Calculated properties

## HfCuSiP (P4/nmm)
rMS-RPBEl results
remark: doubtful: it includes the strain energy of another functional's geometry
formation energy from the elements: -0.65 eV/atom